Relaxed structures from a DFT study of interstitial H at the threading mixed (a+c) dislocation in AlN (P63mc)

They can include metastable forms and reference structures, such as a clean host or a free molecule. Learned potentials proposed many of the starting structures, and made any amorphous part.

The defect in the dipole's cell (Al336HN336, net moment 1 μB), relaxed in r2SCAN:
673
Lattice="18.421 -18.8895 1.8583 18.7425 18.8895 -2.6399 0 0 9.9566" pbc="T T T"
N 13.62 11.714 -1.642
N 22.907 11.653 -1.545
Al 27.488 7.232 -1.427
N 16.748 11.72 -1.433
N 19.854 11.689 -1.411
Al 25.942 9.852 -1.279
N 21.584 14.372 -1.269
N 15.45 14.477 -1.28
N 18.526 14.41 -1.215
Al 26.065 4.578 -1.072
Al 24.436 7.207 -1.095
Al 13.532 9.897 -1.104
Al 15.122 7.185 -0.982
Al 22.883 9.869 -1.003
Al 24.471 12.519 -1.02
N 20.403 17.096 -0.959
Al 23.029 4.521 -0.863
Al 18.266 7.204 -0.879
Al 21.37 7.198 -0.916
Al 16.675 9.902 -0.914
Al 19.8 9.887 -0.882
Al 15.19 12.634 -0.873
N 17.324 17.147 -0.933
Al 27.885 2.024 -0.81
Al 16.832 4.507 -0.798
Al 19.953 4.515 -0.78
Al 18.33 12.592 -0.766
Al 21.423 12.566 -0.813
Al 31.399 1.225 -0.68
Al 24.825 1.859 -0.712
Al 34.493 0.976 -0.634
Al 18.668 1.817 -0.592
Al 21.751 1.821 -0.629
Al 20.105 15.281 -0.554
Al 26.609 -0.78 -0.455
Al 17.026 15.322 -0.547
N 31.868 4.667 -0.322
Al 18.916 18.006 -0.255
Al 28.551 -3.398 -0.088
Al 9.438 0.453 -0.073
Al 33.408 3.693 -0.105
N 7.096 4.417 -0.013
Al 6.553 0.778 0.057
Al 3.498 0.866 0.068
Al 13.175 -3.686 0.226
N 28.976 4.639 0.304
N 8.836 7.103 0.309
N 30.859 -4.416 0.433
Al 5.431 3.538 0.39
N 10.377 4.272 0.487
N 27.438 7.248 0.453
N 10.407 9.91 0.476
N 8.724 -4.671 0.629
Al 8.62 3.435 0.605
N 25.901 9.879 0.606
Al 11.769 -6.379 0.7
Al 30.47 -6.235 0.704
Al 30.546 3.875 0.715
Al 7.195 6.21 0.703
N 11.967 7.115 0.671
N 7.179 -7.28 0.785
N 26.049 4.557 0.809
N 24.414 7.209 0.792
N 13.54 9.914 0.813
N 32.661 -1.612 0.946
Al 29.016 6.398 0.867
N 15.133 7.179 0.93
N 22.856 9.886 0.889
N 24.419 12.559 0.867
Al 10.259 -9.027 0.965
Al 10.277 -3.879 0.996
N 13.674 4.41 0.969
N 23.036 4.508 1.029
N 18.272 7.201 1.024
N 21.366 7.198 0.979
Al 27.474 9.003 1.028
N 16.676 9.912 0.993
N 19.787 9.899 1.017
N 15.173 12.651 1.038
N 27.931 1.948 1.074
N 16.851 4.489 1.109
N 19.968 4.503 1.12
Al 10.362 6.126 1.054
N 18.303 12.613 1.137
N 21.384 12.594 1.084
Al 8.75 -6.42 1.197
N 5.834 -4.579 1.167
Al 32.354 -3.469 1.19
N 31.422 1.356 1.215
N 24.851 1.829 1.185
Al 11.938 8.968 1.226
N 29.547 -0.552 1.288
N 34.499 1.02 1.271
N 12.495 1.613 1.327
N 15.596 1.761 1.308
N 18.688 1.799 1.309
N 21.773 1.803 1.271
Al 25.982 6.343 1.289
N 20.042 15.318 1.344
N 26.626 -0.822 1.432
Al 27.618 3.739 1.359
Al 13.556 6.255 1.431
Al 24.414 8.982 1.363
Al 13.544 11.742 1.44
N 16.952 15.348 1.356
N 7.797 -1.971 1.497
N 20.5 -0.907 1.505
N 23.572 -0.895 1.469
Al 12.154 3.44 1.542
Al 22.928 6.304 1.531
Al 15.091 9.004 1.491
Al 22.921 11.648 1.544
N 4.734 -1.838 1.61
N 11.314 -1.333 1.627
N 14.342 -0.997 1.627
N 17.422 -0.92 1.553
Al 34.272 -0.813 1.636
Al 24.607 3.636 1.612
Al 16.718 6.306 1.605
Al 19.841 6.306 1.632
Al 18.233 9.003 1.598
Al 21.34 8.985 1.555
Al 16.714 11.712 1.635
N 18.863 18.046 1.643
N 22.322 -14.389 1.711
N 19.204 -14.345 1.724
Al 7.393 -3.753 1.728
N 19.223 -3.616 1.732
N 22.309 -3.617 1.696
N 25.414 -3.588 1.724
Al 31.307 -0.552 1.737
Al 15.315 3.58 1.717
Al 21.542 3.61 1.733
Al 19.845 11.679 1.668
N 16.163 -3.637 1.85
N 28.555 -3.459 1.812
N 9.411 0.486 1.789
Al 26.454 1.005 1.826
Al 18.445 3.61 1.767
N 33.385 3.77 1.766
Al 15.313 14.442 1.766
Al 21.562 14.352 1.815
N 16.148 -14.281 1.877
N 20.93 -11.691 1.866
N 24.079 -11.736 1.928
N 19.426 -8.998 1.946
N 22.544 -9.024 1.921
N 17.836 -6.314 1.945
N 20.929 -6.321 1.854
N 24.052 -6.325 1.883
N 6.561 0.818 1.946
Al 23.354 0.921 1.899
Al 29.567 1.348 1.866
Al 18.478 14.384 1.859
Al 18.842 -17.983 1.955
N 17.832 -11.653 1.962
N 25.691 -9.029 2.05
Al 4.411 -3.647 1.988
Al 14.119 0.832 2.005
N 3.515 0.895 1.967
Al 17.185 0.896 1.979
Al 20.267 0.906 1.952
Al 33.031 1.987 2.023
N 16.34 -8.987 2.118
N 27.211 -6.276 2.059
N 13.148 -3.761 2.092
Al 22.074 -1.8 2.146
Al 25.158 -1.759 2.128
Al 28.249 -1.633 2.087
Al 17.292 17.114 2.135
Al 20.373 17.07 2.116
Al 20.731 -15.3 2.214
N 14.767 -11.617 2.234
N 14.776 -6.347 2.172
Al 18.998 -1.805 2.187
Al 11.17 0.522 2.174
Al 17.661 -15.266 2.292
Al 15.934 -1.828 2.271
Al 9.484 -1.485 2.33
Al 6.348 -1.018 2.281
Al 3.251 -0.926 2.344
N 5.454 3.573 2.297
Al 19.372 -12.587 2.444
Al 22.473 -12.618 2.421
N 13.268 -8.98 2.436
Al 17.727 -4.511 2.436
Al 20.79 -4.511 2.35
Al 23.892 -4.499 2.352
Al 27.052 -4.414 2.427
Al 12.892 -1.972 2.388
Al 20.98 -9.907 2.501
Al 24.102 -9.929 2.548
Al 19.398 -7.205 2.508
Al 22.497 -7.215 2.473
N 8.635 3.44 2.495
N 30.417 3.714 2.482
Al 16.316 -12.546 2.631
Al 17.898 -9.886 2.607
Al 25.639 -7.193 2.576
N 11.717 -6.348 2.578
N 30.425 -6.249 2.576
Al 14.712 -4.557 2.642
N 7.225 6.229 2.613
N 11.727 -11.605 2.651
Al 16.341 -7.21 2.679
Al 8.191 1.596 2.651
Al 5.112 1.743 2.659
Al 2.029 1.798 2.665
N 28.957 6.363 2.746
Al 27.244 -9.946 2.756
N 10.208 -9.001 2.845
N 10.148 -3.664 2.766
Al 31.962 4.603 2.793
Al 14.84 -9.863 2.866
Al 28.787 -7.14 2.903
N 27.427 8.979 2.911
Al 13.296 -12.492 3.022
Al 13.296 -7.216 2.999
Al 30.51 -4.373 3.012
N 10.417 6.13 2.976
N 8.693 -6.365 3.076
Al 11.705 -4.561 3.096
N 32.241 -3.453 3.069
Al 7.1 4.379 3.051
N 11.969 8.969 3.144
N 27.521 3.671 3.224
N 25.929 6.313 3.175
Al 11.79 -9.862 3.252
N 13.582 6.246 3.342
N 24.376 8.966 3.251
Al 10.266 -7.254 3.442
N 12.138 3.451 3.435
Al 29.085 4.619 3.417
N 22.889 6.282 3.425
Al 8.807 7.096 3.371
N 15.099 9.02 3.4
N 22.903 11.654 3.433
N 13.542 11.808 3.351
N 34.223 -0.785 3.528
N 24.543 3.599 3.502
N 16.711 6.298 3.51
N 19.817 6.292 3.531
N 18.228 9.008 3.5
N 21.32 8.98 3.451
Al 10.375 9.926 3.549
N 16.721 11.74 3.545
N 7.29 -3.667 3.593
N 31.287 -0.566 3.614
N 15.294 3.561 3.623
N 21.495 3.581 3.631
Al 10.419 4.302 3.572
Al 27.487 7.234 3.552
N 19.845 11.692 3.567
Al 8.842 -4.629 3.748
N 26.405 0.97 3.725
N 18.411 3.587 3.67
Al 11.947 7.133 3.731
Al 25.941 9.853 3.699
N 21.576 14.372 3.709
N 15.339 14.501 3.691
N 23.305 0.886 3.8
N 29.524 1.303 3.756
N 18.501 14.411 3.761
N 18.857 -17.953 3.856
Al 7.226 -7.262 3.884
N 4.338 -3.6 3.879
N 14.092 0.798 3.9
N 17.149 0.863 3.878
N 20.222 0.873 3.852
N 33.017 2.032 3.904
Al 26.063 4.579 3.905
Al 24.435 7.207 3.883
Al 13.5 9.946 3.865
N 22.031 -1.832 4.046
N 25.116 -1.793 4.027
N 28.2 -1.661 3.978
Al 32.624 -1.697 3.998
N 11.15 0.553 4.049
Al 13.651 4.455 4.03
Al 15.113 7.201 3.993
Al 22.881 9.87 3.976
Al 24.47 12.519 3.958
N 20.397 17.096 4.018
N 17.311 17.152 4.039
N 20.748 -15.273 4.117
N 18.954 -1.839 4.086
Al 23.028 4.522 4.114
Al 18.262 7.209 4.099
Al 21.368 7.2 4.062
Al 16.665 9.914 4.062
Al 19.796 9.89 4.096
Al 15.156 12.651 4.107
N 17.666 -15.235 4.188
N 20.753 -4.535 4.249
N 15.892 -1.867 4.166
N 9.427 -1.38 4.231
N 6.288 -0.964 4.184
N 3.193 -0.88 4.244
Al 27.884 2.026 4.164
Al 16.83 4.512 4.179
Al 19.952 4.516 4.198
Al 18.32 12.593 4.213
Al 21.419 12.566 4.166
N 19.371 -12.568 4.341
N 22.486 -12.596 4.324
Al 5.845 -4.601 4.266
N 17.681 -4.541 4.329
N 23.86 -4.525 4.255
N 27 -4.456 4.326
N 12.872 -2.027 4.267
Al 34.482 0.968 4.336
Al 31.393 1.219 4.287
Al 21.749 1.821 4.349
Al 24.823 1.861 4.262
N 20.973 -9.9 4.401
N 19.37 -7.216 4.404
N 22.483 -7.225 4.377
Al 29.551 -0.511 4.399
Al 12.496 1.679 4.397
Al 15.58 1.792 4.383
Al 18.666 1.818 4.386
Al 17.007 15.332 4.418
Al 20.096 15.281 4.421
N 16.3 -12.522 4.517
N 17.876 -9.88 4.499
N 24.113 -9.925 4.456
N 25.64 -7.208 4.491
N 14.649 -4.594 4.525
Al 23.549 -0.872 4.548
Al 26.604 -0.779 4.501
N 8.14 1.66 4.542
Al 17.368 -17.047 4.578
N 16.296 -7.223 4.567
Al 7.743 -2.045 4.596
Al 17.406 -0.896 4.631
Al 20.478 -0.889 4.583
N 1.983 1.84 4.564
N 5.07 1.79 4.559
N 27.274 -9.951 4.675
Al 4.702 -1.869 4.688
Al 11.285 -1.213 4.723
Al 14.328 -0.954 4.703
N 31.878 4.674 4.658
Al 18.912 18.007 4.722
Al 19.243 -14.378 4.807
Al 22.344 -14.418 4.785
N 14.801 -9.869 4.752
N 28.807 -7.138 4.819
Al 19.208 -3.599 4.812
Al 22.284 -3.599 4.77
Al 25.384 -3.561 4.787
Al 28.5 -3.421 4.829
N 13.253 -12.506 4.899
Al 20.944 -11.703 4.944
N 13.238 -7.243 4.883
Al 20.919 -6.308 4.932
N 30.19 -4.302 4.87
Al 16.162 -3.611 4.936
Al 9.438 0.454 4.905
Al 33.41 3.69 4.873
Al 16.209 -14.321 4.969
Al 17.868 -11.667 5.049
Al 24.074 -11.746 4.997
Al 19.437 -8.996 5.027
Al 22.539 -9.02 4.996
Al 17.841 -6.301 5.029
Al 24.029 -6.305 4.956
N 11.619 -4.641 4.964
Al 6.552 0.778 5.035
Al 3.496 0.866 5.046
N 7.098 4.42 4.967
N 11.743 -9.883 5.133
Al 25.671 -9.022 5.115
Al 27.166 -6.229 5.124
Al 16.369 -8.985 5.207
Al 13.175 -3.686 5.204
Al 14.825 -11.636 5.327
N 10.207 -7.285 5.321
Al 14.797 -6.327 5.267
N 28.976 4.649 5.278
N 8.841 7.115 5.29
Al 5.432 3.539 5.368
N 27.438 7.251 5.431
Al 13.312 -8.992 5.53
N 10.377 4.276 5.466
N 10.421 9.952 5.468
Al 30.337 -6.066 5.557
N 8.723 -4.671 5.608
Al 8.621 3.438 5.584
N 11.967 7.125 5.649
N 25.901 9.88 5.584
Al 11.788 -11.631 5.749
Al 11.769 -6.379 5.678
Al 30.548 3.889 5.677
Al 7.199 6.216 5.682
N 7.178 -7.279 5.764
N 26.046 4.563 5.786
Al 29.017 6.403 5.845
N 24.413 7.211 5.77
N 13.539 9.934 5.778
N 24.421 12.559 5.845
Al 10.259 -9.026 5.943
N 32.637 -1.585 5.922
N 13.673 4.413 5.947
N 15.131 7.185 5.905
N 22.856 9.886 5.867
Al 10.276 -3.879 5.973
N 27.928 1.963 6.049
N 23.032 4.513 6.006
Al 10.364 6.132 6.031
N 18.271 7.202 6.002
N 21.364 7.199 5.956
Al 27.474 9.005 6.007
N 16.678 9.915 5.969
N 19.788 9.899 5.995
N 15.197 12.669 6.02
N 5.831 -4.579 6.146
N 16.849 4.491 6.086
N 19.966 4.504 6.098
N 18.311 12.615 6.116
N 21.388 12.594 6.061
Al 8.749 -6.419 6.175
N 34.497 1.028 6.244
N 31.423 1.365 6.186
N 21.767 1.806 6.249
N 24.837 1.845 6.16
Al 11.944 8.98 6.202
Al 32.363 -3.374 6.25
N 29.53 -0.522 6.277
N 12.494 1.614 6.304
N 15.595 1.762 6.286
N 18.686 1.8 6.287
Al 27.618 3.752 6.334
Al 25.982 6.348 6.267
Al 24.414 8.983 6.341
N 20.055 15.32 6.319
N 16.993 15.361 6.316
N 23.554 -0.888 6.446
N 26.57 -0.77 6.39
Al 13.556 6.258 6.409
Al 13.569 11.751 6.399
N 17.323 -17.006 6.475
N 7.796 -1.971 6.475
N 17.42 -0.919 6.531
N 20.493 -0.905 6.482
Al 12.154 3.442 6.52
Al 22.927 6.307 6.509
Al 15.092 9.007 6.465
Al 21.34 8.985 6.534
Al 22.923 11.648 6.522
N 4.731 -1.838 6.588
N 11.314 -1.332 6.605
N 14.341 -0.996 6.605
Al 34.274 -0.796 6.613
Al 24.602 3.646 6.59
Al 16.717 6.307 6.582
Al 19.841 6.307 6.61
Al 18.235 9.002 6.576
Al 16.728 11.707 6.617
Al 19.85 11.678 6.647
N 18.873 18.048 6.62
N 22.323 -14.389 6.69
N 19.204 -14.346 6.703
Al 7.391 -3.753 6.706
N 19.218 -3.615 6.71
N 22.292 -3.614 6.673
N 25.364 -3.577 6.696
N 28.23 -3.302 6.662
Al 31.291 -0.519 6.722
Al 15.315 3.581 6.695
Al 18.444 3.611 6.745
Al 21.54 3.613 6.711
N 33.385 3.771 6.746
N 20.93 -11.691 6.844
N 20.928 -6.321 6.833
N 16.161 -3.637 6.828
N 9.41 0.486 6.768
Al 26.435 1.041 6.801
Al 15.413 14.439 6.781
Al 18.503 14.386 6.839
Al 21.57 14.352 6.793
Al 18.838 -17.985 6.932
N 16.149 -14.282 6.854
N 17.833 -11.653 6.941
N 24.081 -11.733 6.907
N 19.426 -8.999 6.924
N 22.546 -9.024 6.9
N 17.836 -6.314 6.924
N 24.051 -6.321 6.865
N 6.56 0.818 6.925
N 3.514 0.894 6.944
Al 20.263 0.907 6.93
Al 23.347 0.927 6.877
Al 29.577 1.404 6.853
N 25.696 -9.021 7.028
N 27.208 -6.235 7.043
Al 4.407 -3.647 6.966
Al 14.118 0.833 6.983
Al 17.183 0.896 6.957
Al 33.032 1.989 7.002
N 16.341 -8.986 7.096
N 13.148 -3.761 7.07
H 29.126 -3.569 7.085
Al 22.064 -1.797 7.124
Al 25.133 -1.745 7.101
Al 28.161 -1.499 7.053
Al 17.311 17.118 7.12
Al 20.381 17.07 7.095
Al 20.731 -15.3 7.192
N 14.77 -11.614 7.211
N 14.776 -6.346 7.151
Al 15.933 -1.827 7.249
Al 18.994 -1.804 7.166
Al 11.169 0.523 7.153
Al 17.66 -15.268 7.27
Al 20.781 -4.511 7.33
Al 23.865 -4.496 7.331
Al 9.484 -1.486 7.308
Al 6.347 -1.018 7.259
Al 3.249 -0.927 7.322
N 5.454 3.573 7.275
Al 19.372 -12.587 7.423
Al 22.474 -12.617 7.4
N 13.269 -8.979 7.414
Al 17.724 -4.511 7.415
Al 26.941 -4.404 7.434
Al 12.892 -1.972 7.367
N 30.41 3.7 7.445
Al 20.981 -9.907 7.479
Al 24.106 -9.926 7.526
Al 19.397 -7.206 7.486
Al 22.497 -7.216 7.452
N 30.484 -6.07 7.545
N 8.636 3.44 7.474
Al 16.317 -12.547 7.609
N 11.729 -11.603 7.629
Al 17.898 -9.887 7.585
Al 25.645 -7.19 7.554
N 11.718 -6.348 7.556
Al 14.712 -4.557 7.62
Al 8.191 1.596 7.629
Al 5.111 1.743 7.637
Al 2.029 1.798 7.642
N 7.227 6.231 7.591
Al 27.254 -9.927 7.737
Al 16.341 -7.21 7.657
N 10.149 -3.663 7.744
N 28.959 6.358 7.726
Al 14.841 -9.862 7.845
N 10.209 -9 7.823
Al 31.956 4.596 7.769
Al 28.835 -7.065 7.866
N 27.428 8.978 7.889
Al 13.299 -12.488 8.001
Al 13.297 -7.216 7.978
Al 7.1 4.38 8.028
N 10.419 6.129 7.954
N 8.694 -6.365 8.054
Al 11.705 -4.56 8.074
N 32.339 -3.416 8.111
N 11.983 8.959 8.119
Al 11.791 -9.86 8.23
N 27.521 3.67 8.201
N 25.93 6.312 8.153
N 24.377 8.965 8.23
N 13.585 6.24 8.32
Al 8.809 7.097 8.348
Al 10.267 -7.254 8.42
N 12.138 3.449 8.413
Al 29.088 4.613 8.398
N 22.89 6.281 8.403
N 15.121 8.991 8.375
N 21.323 8.978 8.429
N 34.25 -0.768 8.504
N 24.544 3.599 8.482
Al 10.418 4.3 8.549
N 16.718 6.289 8.487
N 19.82 6.289 8.509
N 18.237 9 8.478
Al 10.39 9.923 8.516
Al 30.796 -4.4 8.553
N 7.292 -3.667 8.571
N 31.302 -0.557 8.593
N 15.295 3.559 8.602
N 18.413 3.584 8.649
N 21.496 3.58 8.61
Al 8.844 -4.629 8.725
N 26.407 0.97 8.706
N 29.533 1.313 8.742
Al 11.949 7.125 8.71
N 18.855 -17.953 8.834
N 20.224 0.873 8.831
N 23.307 0.886 8.779
Al 7.227 -7.262 8.862
N 4.343 -3.6 8.856
N 28.2 -1.642 8.949
N 14.092 0.797 8.878
N 17.149 0.862 8.857
N 33.022 2.034 8.885
N 22.035 -1.832 9.025
N 25.124 -1.789 9.006
Al 32.665 -1.646 9.012
N 11.151 0.552 9.027
Al 13.651 4.451 9.009
N 20.748 -15.273 9.095
N 15.892 -1.868 9.145
N 18.956 -1.839 9.065
N 17.666 -15.234 9.165
Al 5.848 -4.601 9.244
N 20.758 -4.535 9.229
N 23.875 -4.521 9.238
N 12.873 -2.028 9.245
N 9.427 -1.381 9.209
N 6.29 -0.964 9.161
N 3.198 -0.88 9.222
N 19.371 -12.567 9.319
N 22.487 -12.595 9.302
N 17.682 -4.541 9.308
N 27.041 -4.437 9.341
N 20.975 -9.899 9.379
N 24.118 -9.922 9.434
N 19.372 -7.215 9.382
N 22.49 -7.223 9.355
Al 29.562 -0.507 9.372
Al 12.496 1.678 9.375
Al 15.58 1.791 9.361
N 16.3 -12.522 9.495
N 17.876 -9.88 9.477
N 16.297 -7.224 9.546
N 25.661 -7.202 9.467
N 14.649 -4.594 9.504
Al 23.553 -0.872 9.528
N 8.141 1.66 9.52
N 1.986 1.841 9.542
N 5.071 1.79 9.537
Al 17.368 -17.044 9.555
Al 7.744 -2.046 9.575
Al 17.407 -0.896 9.61
Al 20.48 -0.889 9.562
N 14.8 -9.87 9.731
N 27.282 -9.943 9.652
Al 4.705 -1.869 9.666
Al 11.286 -1.213 9.701
Al 14.329 -0.955 9.681
Al 19.243 -14.377 9.785
Al 22.344 -14.417 9.763
N 28.877 -7.105 9.787
Al 19.211 -3.599 9.791
Al 22.291 -3.598 9.752
Al 25.395 -3.551 9.786
Al 16.208 -14.32 9.947
N 13.251 -12.511 9.879
Al 20.945 -11.703 9.922
N 13.239 -7.244 9.861
Al 20.923 -6.308 9.91
Al 24.04 -6.305 9.935
N 11.62 -4.641 9.942
Al 16.163 -3.612 9.914
Al 17.868 -11.667 10.027
Al 24.075 -11.745 9.975
Al 19.438 -8.996 10.005
Al 22.541 -9.019 9.974
Al 17.842 -6.301 10.007
N 11.743 -9.885 10.111
Al 25.676 -9.02 10.096
Al 27.198 -6.238 10.113
Al 16.368 -8.985 10.185
Al 14.797 -6.327 10.245
Al 14.823 -11.639 10.306
N 10.208 -7.286 10.299
Al 13.312 -8.993 10.509
Al 11.788 -11.632 10.728
N 17.329 -17.002 11.454
